DFT results

| crystal | space group | system | functional | remark | result |
|---|---|---|---|---|---|
| Ag2In3 | No. 164 | - | PET-OMat-S (machine-learned potential) | - | volume 24 Å^3/atom |
| (010)-oriented Hf2TaNbC4 surface | No. 12 | 4.8 Å thick layer | DFT-PBE | - | surface energy 3.5 J m⁻² |
| WMoSe2Te2 | Pmn21 | - | PET-OMat-S+D3(BJ) (machine-learned potential) | without LO-TO splitting | highest-frequency Γ mode without LO–TO splitting 288 1/cm |
| (100)-oriented FePd2Ni4 surface | No. 12 | 12.7 Å thick layer | DFT-PBEsol | - | average nearest-neighbor distance ⟨dNN⟩ 2.463 Å; film thickness measured between the outermost atomic centers 12.06 Å; shortest nearest-neighbor distance 2.408 Å |
| Cd2SbPS6 | - | neutral S vacancy (3-fold site) in a sheet, 30-atom cell, from the pure elements | DFT-PBEsol | - | formation energy E_f -0.1 eV |
| Si7C | No. 215 | C_Si^0 (next to 4 Si), 32-atom cell, Si-rich growth conditions | PET-OMat-S (machine-learned potential) | - | formation energy E_f -0.6 eV |
| Fe3CoB2 | No. 42 | - | PET-OMat-S (machine-learned potential) | - | K0 234 GPa |
| (11-20)-oriented ordered Sc0.5In0.5N surface | No. 156 | 5.3 Å thick layer | DFT-PBE | doubtful: it includes the strain energy of another functional's geometry | surface energy 1.4 J m⁻² |
| SnGeS2Se2 | No. 6 | two-dimensional structure, 2 layers thick | PBE+D3(BJ) | - | cleavage energy 0.4 J m⁻² |
| Sr2ZrSnO6 | No. 87 | N_O (6-fold site), 16.7% N substitution | DFT-r2SCAN | doubtful | highest spin moment of any atom 0.561 Bohr magnetons |
| Zr3CN2 | P21/m | - | DFT-r2SCAN | - | calculated density 6.990 g/cm3; average nearest-neighbor distance ⟨dNN⟩ 2.293 Å; lattice parameter a 5.679 Å; b-axis lattice constant 3.275 Å; c lattice constant 8.014 Å; β angle of the conventional unit cell 90.03 ° |
| NbS2 | R-3m | sheet, 2 layers | DFT-PBEsol | - | average DOS within approximately ±0.2 eV of the Fermi level 0.579 states/eV per atom |